Simulation summary

| Crystal | Case | Method | Remark | Energy of the segregated solute minus that of the solute on a substitutional site in bulk NiSi [eV] |
|---|---|---|---|---|
| Si substituting for Ni at the (011) twin boundary in MnP-type NiSi | substituting for Ni 2.7 Å from the boundary plane, one antisite atom per 0.66 nm² | r2SCAN meta-GGA | not checked against measurements | -0.20 |